First-principles data

compound	space group	functional	result
AlTa2O6	P4_2/mnm	r²SCAN	calculated Kane parameter Ep for the transition across the lowest direct bandgap 0.09 eV
SrNiH3	P6_3/mmc	r²SCAN	modulus of elasticity in shear 46 GPa; tensile modulus 115 GPa
ScTi2Ru3	P4/mmm	r2SCAN, harmonic	r2SCAN wavenumber of the lowest Γ-point optical phonon (negative when imaginary) 106 cm⁻¹; r2SCAN wavenumber of the highest optical mode at Γ excluding the non-analytical term 357 cm⁻¹; lowest phonon frequency at cell-doubling wave vectors from r2SCAN (negative values denote imaginary modes) 53 cm⁻¹; r2SCAN most negative phonon frequency (0 if no imaginary modes) 0 cm⁻¹; highest phonon frequency calculated with r2SCAN 367 cm⁻¹; phonon DOS centroid (r2SCAN) 208 cm⁻¹
YNiAl5	P4/mmm	r²SCAN	ρ 3.91 g/cm^3; cohesive energy Ec 4.30 eV atom⁻¹; DOS at EF 0.29 per eV per atom